Computed values

W2Ru7Pt [P3m1] / r²SCAN / mean density of states in a window of roughly ±0.2 eV centred on E_F 0.838 states/eV per atom
ordered Mg0.5Cd0.5Se0.5Te0.5 [R3m], +1% (10-10) biaxial strain / PET-MAD-S 1.6 (machine-learned potential) / volume 31 Å^3/atom
PbSi5 [Fmm2] / TPSS / mean density of states in a window of roughly ±0.4 eV centred on E_F 0.113 states/eV per atom
SrGeF [R-3m], shear strain of +4.5% between the [1-100] and [11-20] directions / DSH / computed smallest direct gap 1.137 eV